Simulation summary

cubic CuPd₂Zn (Fm3̄m), -0.8% biaxial strain in the (110) plane
functional: GGA-PBEsol
DOS within ~0.2 eV of E_F: 0.172 states/eV per atom
mean Fermi velocity ⟨v_F⟩: 9.617 10⁵ m/s
strain energy per atom: 1.721 meV per atom
average in-plane stress (tensile positive): -2.626 GPa

orthorhombic Ga₂RhMg₃ (Immm), -2% uniaxial strain along [100]
functional: HSE06
remark: doubtful: it relaxed to a cell whose proportions differ from the given one's by over 8%; without LO-TO splitting
maximum zone-center phonon frequency (no LO-TO splitting): 296 1/cm

orthorhombic B₄PAsSb₂ (Pmm2)
functional: HSE06
wavenumber of the lowest-lying optical phonon at the Brillouin zone centre (negative if imaginary): 115.8 1/cm

monoclinic NiPSe₃ (C2/m), +1.2% biaxial strain in the (001) plane
functional: r2SCAN+rVV10
remark: not the ground state
largest local magnetic moment (spin contribution): 1.373 Bohr magnetons
strain energy per atom: 3.015 meV per atom
average in-plane stress (tensile positive): 1.835 GPa

SrCaLa2Pt (P4/mmm)
functional: MACE-MPA-0 (machine-learned potential)
wavenumber of the lowest-lying optical phonon at the Brillouin zone centre (negative if imaginary): 35.74 1/cm

Sn2GeSTe2 (P3m1)
functional: GGA-PBEsol
remark: without LO-TO splitting
maximum zone-center phonon frequency (no LO-TO splitting): 194 1/cm

orthorhombic WO₃ (Pbcm), +0.75% uniaxial strain along [100]
functional: GGA-PBEsol
computed band gap: 1.14 eV
measured: unstrained WO3 (P21/c): band gap = 2.8 eV (approximate)

orthorhombic Ag₂AsS₃ (Imm2), -4.5% biaxial strain in the (100) plane
functional: optB88-vdW
average in-plane stress (tensile positive): 0.429 GPa